With r²SCAN, we obtain for In3AlP4 (I-42m) a rigidity modulus of 38 GPa and a Young's modulus of elasticity of 97 GPa.